compound  symmetry  case  functional  remark  formation energy [eV]
Ca2IrSn8  P4/mmm, No. 123  neutral vacant tin site (site 1 of 3), 33-atom supercell, referenced to the pure elements  r2SCAN  -  0.6
Ti2Pt9In  P4/mmm, No. 123  neutral indium-on-platinum antisite (site 2 of 4), 24-atom supercell, referenced to the pure elements  PET-MAD-S 1.6 (machine-learned potential)  -  0.9
HfSn3S6Se2  C2/m, No. 12  neutral sulfur-on-selenium antisite, 24-atom supercell, referenced to the pure elements  PET-MAD-S 1.6 (machine-learned potential)  -  -0.2
Au5Cu3Sn8  P-3m1  neutral B interstitial, 48-atom cell, from the pure elements  r2SCAN  doubtful  3.0